Zr2InN MAX phase, Cd at the In position (CdIn), 1-in-8 replacement by r2SCAN (remark: doubtful: the k-mesh, or the interpolation on it, may be too coarse) -> cell length c 14.90 Å, ⟨d⟩ from the doped site to its 12 NNs 3.209 Å, volume change per atom 0.089 %
CaAlAsO (space group P6_3mc), neutral O monovacancy (VO), cell size N_atoms = 32 by r2SCAN -> average outward displacement of the defect's nearest neighbors -0.213 Å, maximum host-atom displacement 0.213 Å
Fe3Pt2Pd (101) surface (space group P4/mmm), slab thickness = 10.4 Å by PBEsol -> mean nearest-neighbour distance 2.560 Å, extent of the slab's atomic coordinates along the surface normal 9.337 Å, separation of the closest pair of atoms 2.413 Å
sodium hexafluorogallate (space group R-3), Pb at the Ga position (PbGa), 1-in-4 replacement by r2SCAN+rVV10 -> substitutional energy 4.3 eV
NbV2C (space group Cmcm), Mo at the vanadium position (Mo_V), 1-in-12 replacement by PBEsol -> DOS near E_F (about ±0.4 eV) 0.497 states/eV per atom
AlGaS2Se (space group Cc) by r2SCAN -> average volume per atom 25 Å³ per atom
PtCoGe, (010) surface slab, thickness ≈ 9 Å, indices referred to the ordered cell, Ir substituted for the outermost Co by HISS -> DOS near E_F (about ±0.2 eV) 0.339 states/eV per atom
NbMo3Se4Te4 (space group P3m1), vanadium at the Mo position (next to 6 Se), 1-in-9 replacement by r2SCAN+rVV10 -> substitutional energy -0.1 eV